DFT results

r²SCAN+rVV10 predicts that O2 on the clean zb-ZnS(110) surface (not dissociated, surface concentration 0.82E14 cm-2) has a shortest bond from adsorbate O to surface Zn of 2.56 angstrom and a largest Δd(O-O) on adsorption of 0.001 angstrom.